Q: What does r2SCAN+rVV10 give for one F atom on an unsupported h-BN monolayer with a 21.8° misorientation tilt boundary of five- and seven-membered rings bearing N–N bonds (the relaxed defect's two sides differ, and one is called the upper) (remark: r2SCAN+rVV10 missed the one such barrier measured; bonds of the sheet break open; the atom probably desorbs more easily than it passes)?
A: The top-to-bottom penetration barrier from the landing site is 4.04 eV and the bottom-to-top penetration barrier from the landing site is 4.26 eV.

Task: estimate the rev-vdW-DF2 result for the surface reaction Al(CH3)3Br* + ZrBr3* → Al(CH3)2Br* + Zr(CH3)Br3* on Al-terminated D0_23-ZrAl3(110) (remark: this method puts whole depositions too far uphill).
Answer: surface reaction energy ΔE, each adsorbate in its own cell -1.10 eV

Q: What does HSE06 give for the complex formed by a C-on-Si antisite defect and a Sc substitutional on Si (C(Si)–Sc(Si)) in 4H-SiC (4H polytype, charge 0, spin 1/2, on the hexagonal site of Si and the quasi-cubic site of Si, about Cs symmetry, nucleus: Sc with 4 C at 2.10 to 2.23 Å, part of the defect, 3.0 Å from the atom with the most spin) (remark: transition-metal guests' couplings missed their lab check)?
A: The weakest principal component of the scandium-45 hyperfine interaction is 0.49 MHz, the scandium-45 principal hyperfine parameter of second-largest magnitude is 2.40 MHz, the largest-magnitude principal value of the ⁴⁵Sc hyperfine tensor is 6.09 MHz and the core spin-polarisation part of the isotropic HFCC of scandium-45 is -0.80 MHz.

Task: estimate the LDA result for polar orthorhombic Hf0.5Zr0.5O2 (space group 29) with a cation-site Ti fraction of 12.5% ((001) film at -2% biaxial strain, one quasi-random Hf14Zr14Ti4O64 cell, uniform polarization reversal with oxygen crossing the cation planes, through Pbcm) (remark: not checked against measurements).
Answer: polarization switching barrier 103.5 meV per formula unit, end-point energy difference of the switching path (final minus initial) at fixed dopant arrangement 0.2 meV per formula unit and ferroelectric polarization Ps along c, half of the total reversal 2P_s 65.6 μC/cm2

Task: estimate the HSE06 result for a vanadium substitutional on La in hexagonal La2O3 (charge +1, spin 1/2, about Cs symmetry, nucleus: La with 7 O at 2.36 to 2.64 Å, 4.0 Å from the atom with the most spin, mean of 2 alike) (remark: hardly checked against measurements for such a metal; the isotropic part lacks core polarization).
Answer: A_iso(¹³⁹La) -1.29 MHz and anisotropic ¹³⁹La hyperfine coupling constant b (A∥ = a + 2b) -0.38 MHz

Task: estimate the HSE06-D3(BJ)//r2SCAN+rVV10 result for the reaction Si2Cl6 → SiCl3* + SiCl3* (dissociative adsorption; SiCl3 = trichlorosilyl) on InGaZnO4 (amorphous, bare surface) (1.16 nm² cell) (remark: one patch of a glass that a learned potential made).
Answer: calculated band gap of the thin slab before the reaction step (surface states included) 2.99 eV, E_HOMO (slab, vs. vacuum, before reaction) -8.03 eV, vacuum-referenced LUMO level of the slab prior to the reaction -5.04 eV and calculated HOMO–LUMO gap of the thin slab with adsorbed reaction products (including surface states) 3.01 eV

Task: estimate the harmonic transition-state theory on RPBE//rev-vdW-DF2 result for *MoF6 → *MoF5 + *F on CH3*-precovered Mo(321), 5.4 CH3* nm⁻² (1.11 nm² cell) (remark: may be too fast, as any rise to the separated fragments isn't counted; further bonds break past the saddle).
Answer: common logarithm of the reaction probability per surface collision from the gas phase at 300 °C, layer blocking not included 0.0

Q: What does r2SCAN give for a Ga atom (bonded to 4 O; 3.99 Å from the defect) at interstitial H (charge -1; as H on metal; nearest metals Zn at 1.7 Å, Ga at 1.9 Å, Ga at 2.8 Å, In at 2.8 Å and Zn at 2.9 Å) in non-crystalline In–Ga–Zn oxide with [In]:[Ga]:[Zn] = 1:3:6 (remark: not checked against measurements; a learned potential made the glass; usually not the lowest form at this charge; without the cell's charged background, about 0.2 eV higher per unit of positive charge; with the core hole its sign may differ)?
A: The initial-state Ga 1s core-level binding energy shift relative to the Ga average in the defect-free film is -0.01 eV and the initial-state chemical shift of the Ga 1s XPS binding energy from the same atom's defect-free value is 0.05 eV.

Q: What does HSE06 give for a Li substitutional on Al (Li(Al)) in α-Al2O3 (net spin 2 μB at charge +2 and 1 μB at charge +1)?
A: The (+1/+2) thermodynamic transition level above the valence band edge is 0.27 eV and the (+1/+2) thermodynamic transition level below the conduction band edge is 7.84 eV.

Q: What does harmonic transition-state theory on r2SCAN+rVV10//rev-vdW-DF2 give for SiHCl3(a) → SiCl3(a) + H(a) on Si-terminated t-WSi2(112) predosed to a coverage of 14.5 F atoms/nm² (1.24 nm² cell) (remark: the same calculation in rev-vdW-DF2 missed its lab check on clean surfaces' barriers; the surface itself rearranges; the layer rearranges into a lower form than its reference; the layer has a lower arrangement that the search missed; counts from the reactant's rearranged layer; may include a further rebuilding of the surface; the barrier may be too low, as DFT didn't follow the whole path; may be too fast, as any rise to the separated fragments isn't counted)?
A: The decadic logarithm of the forward rate coefficient in s⁻¹ at 200 °C is -4.2, the decadic logarithm of the forward rate coefficient in s⁻¹ at 300 °C is -1.2 and the decadic logarithm of the forward rate coefficient in s⁻¹ at 400 °C is 0.9.

Task: estimate the optB86b-vdW on r2SCAN geometries result for Ca migration by the vacancy mechanism in TaC in Fm-3m (on Ta's site, paired with a vacancy of Ta) (remark: not checked against measurements; a saddle isn't fully relaxed; activation energies built on it missed their lab check).
Answer: 3D migration barrier 5.55 eV and energy of the highest solute–vacancy exchange transition state above the lowest-energy solute–vacancy pair 4.31 eV

Task: estimate the HSE06 result for a Ga vacancy near the interface of Si3N4 on the polar faces of Al0.25Ga0.75N (0.7 Å into the Al0.25Ga0.75N from interface 1, the metal face, (0001), of Al0.25Ga0.75N against Si3N4, at a site bonded to 4 N) (remark: one site in one model).
Answer: M_tot (spin) for charge state 0 3 μB, nearest N–N spacing across the vacancy for q = 0 3.16 Å and largest atomic Hirshfeld spin population, on N, charge state 0 0.79 μB

Q: What does r2SCAN on PBEsol geometries give for randomly placed Sb atoms on Si sites in CoSi2 in Fm-3m (12.1 per 100 lattice sites, or 18% of the Si sites)?
A: The approx. Co share of PDOS(EF) is 73 %, the approx. Si share of PDOS(EF) is 20 % and the approx. Sb share of PDOS(EF) is 7 %.

Task: estimate the PBEsol on rescaled r2SCAN geometries result for a free-standing 1.68 nm thick (100) film of PdSi in Pnma (24 atomic layers, both faces Si-terminated and cut 0.97 Å above the next Pd layer, 300 K, current along [001]) (remark: not checked against measurements).
Answer: conductance per unit width in the ballistic limit (Fermi energy shifted by -0.2 eV) 7.37 G₀/nm, conductance per unit width in the ballistic limit (Fermi energy shifted by -0.1 eV) 8.30 G₀/nm, conductance per unit width in the ballistic limit (Fermi energy shifted by +0.1 eV) 6.90 G₀/nm and conductance per unit width in the ballistic limit (Fermi energy shifted by +0.2 eV) 6.35 G₀/nm

Q: What does r2SCAN+rVV10//rev-vdW-DF2 give for Al(CH3)F adsorbed on the Al-terminated Ni2Al3(10-11) surface (remark: the same calculation in rev-vdW-DF2 missed its lab check)?
A: The energy of formation from Al(s), CH4(g), HF(g) and H2(g) is -1.97 eV.

Q: What does r2SCAN give for a Ga atom (bonded to 4 O; 3.55 Å from the defect) at interstitial H (charge -1; as a hydroxyl; nearest metals Zn at 2.4 Å, Zn at 2.5 Å, In at 2.7 Å, In at 2.9 Å and In at 3.0 Å) in amorphous In-Ga-Zn oxide (In:Ga:Zn = 2:1:2) (remark: not checked against measurements; a learned potential made the glass; it may ionize in a larger cell; metals trap two of the electrons, and in HSE06 such forms are almost never as stable as charge +1; includes a lasting rearrangement of the glass; without the cell's charged background, about 0.2 eV higher per unit of positive charge; with the core hole its sign may differ)?
A: The initial-state Ga 1s core-level binding energy shift relative to the Ga average in the defect-free film is 0.04 eV and the initial-state chemical shift of the Ga 1s XPS binding energy from the same atom's defect-free value is -0.09 eV.